First-principles data

HfO₆Pb₂Zr (I4mm, tetragonal) / LDA / electron effective mass 0.32 m_0
defect chalcopyrite Al₂HgS₄ / r²SCAN / electron effective mass 0.28 m_0
ideal beta-cristobalite GeO2 (Fd-3m) / PBE / εs 6.1 [observed: GeO2 (phase not stated): static permittivity = 7.44 (in the basal plane, 298 K, infrared)]
AlLi₂O₄Rh (P3̄m1, trigonal) / PBEsol / lattice parameter a 2.987 Å / lattice constant c 11.10 Å / density 4.025 g/cm^3 / mean distance to the closest neighbouring atom 1.821 Å